Calculated properties

- YCrO$_{3}$ (R$\bar{3}$c), -0.5% (0001) biaxial strain: PBE strain normal to the (0001) plane 0.464 %
- W3ReS4Se4 (P3m1), (0001) plane strained biaxially by -1%: r2SCAN+D3(BJ) strain normal to the (0001) plane 0.691 %
- Sn4SSe5Te2 (P3m1), +1% biaxial strain in the (0001) plane: PBE+D3(BJ) strain normal to the (0001) plane -1.036 %
- Na3As-type Rb$_{3}$As, -2% (0001) biaxial strain: PBE strain normal to the (0001) plane 0.774 %
- SnHfO$_{3}$ (R$\bar{3}$), -3% (0001) biaxial strain: r2SCAN+rVV10 strain normal to the (0001) plane 2.870 %
- SnGeSSe3 (P3m1), -2.4% biaxial strain in the (0001) plane: r2SCAN+D3(BJ) strain normal to the (0001) plane 1.659 %
- Al$_{2}$InGa$_{3}$Sb$_{6}$ (P31m), +1.2% (0001) biaxial strain: PBEsol strain normal to the (0001) plane -0.525 %
- Sn$_{2}$GeSi$_{4}$ (R3m), -0.5% (0001) biaxial strain: PBE strain normal to the (0001) plane 0.256 %
- Ag2AuSn (P3m1), +0.5% biaxial strain in the (0001) plane: PBEsol strain normal to the (0001) plane -0.682 %
- Ti$_{4}$MoN$_{5}$ (R$\bar{3}$m), +1% (0001) biaxial strain: PBE strain normal to the (0001) plane -0.780 %
- wurtzite BN, +2% (0001) biaxial strain: PBE strain normal to the (0001) plane -0.211 %
- ordered Hf$_{0.5}$Zr$_{0.5}$Mo$_{2}$N$_{3}$ (R3), +1.6% (0001) biaxial strain: PBE strain normal to the (0001) plane -0.787 %
- ScCl3 (R-3), +1.5% biaxial strain in the (0001) plane: PBE+D3(BJ) strain normal to the (0001) plane -0.475 %
- ordered AlSe$_{0.75}$S$_{0.25}$ (P3m1), +1.6% (0001) biaxial strain: r2SCAN+D3(BJ) strain normal to the (0001) plane -0.845 %
- ordered ZnS$_{0.5}$Se$_{0.5}$ (P3m1), -0.75% (0001) biaxial strain: LDA strain normal to the (0001) plane 0.482 %
- Ti$_{3}$Co$_{3}$Ge$_{2}$Si (P$\bar{6}$2m), -4.5% (0001) biaxial strain: PBEsol strain normal to the (0001) plane 4.575 %
- Zr$_{2}$MoRh$_{3}$ (R$\bar{3}$m), +1.5% (0001) biaxial strain: PBE strain normal to the (0001) plane -1.152 %
- W$_{3}$ZrS$_{4}$Se$_{4}$ (P$\bar{6}$m2), -2.4% (0001) biaxial strain: PBE+D3(BJ) strain normal to the (0001) plane 1.164 %
- TaNbMo2Co12 (P-6m2), -0.5% biaxial strain in the (0001) plane: PBE strain normal to the (0001) plane 0.305 %
- ordered In$_{0.4}$Ga$_{0.6}$As (R3m), +0.75% (0001) biaxial strain: PBEsol strain normal to the (0001) plane -0.391 %
- Ge$_{2}$C$_{3}$ (R3m), -2.25% (0001) biaxial strain: r2SCAN+rVV10 strain normal to the (0001) plane -0.210 %
- TaMo (R$\bar{3}$m), +4.5% (0001) biaxial strain: r2SCAN strain normal to the (0001) plane -3.406 %
- ordered HgS$_{0.5}$Te$_{0.5}$ (P3m1), -1% (0001) biaxial strain: r2SCAN strain normal to the (0001) plane 0.855 %
- CrTiHfN$_{3}$ (P3m1), -1% (0001) biaxial strain: PBE strain normal to the (0001) plane 0.875 %
- LiMg$_{2}$Mn$_{3}$O$_{8}$ (R3m), -2.4% (0001) biaxial strain: PBEsol strain normal to the (0001) plane 1.675 %
- Mo2VReS8 (P-6m2), (0001) plane strained biaxially by +2%: PBE+D3(BJ) strain normal to the (0001) plane -0.725 %
- Al$_{2}$InN$_{3}$ (P$\bar{3}$m1), -2% (0001) biaxial strain: PBE strain normal to the (0001) plane 0.603 %
- Li$_{2}$FeNi$_{3}$O$_{8}$ (R$\bar{3}$m), +0.75% (0001) biaxial strain: LDA strain normal to the (0001) plane -0.563 %
- Ta$_{2}$NbN$_{3}$ (P$\bar{6}$), -1% (0001) biaxial strain: PBEsol strain normal to the (0001) plane 0.489 %
- TaWSe$_{4}$ (P$\bar{6}$m2), +4.5% (0001) biaxial strain: rev-vdW-DF2 strain normal to the (0001) plane -1.521 %
- InScO3 (P63/mmc), -0.75% biaxial strain in the (0001) plane: PBEsol strain normal to the (0001) plane 0.549 %
- ordered In$_{0.5}$Al$_{0.5}$P$_{0.5}$Sb$_{0.5}$ (R3m), +1.2% (0001) biaxial strain: PBEsol strain normal to the (0001) plane -0.682 %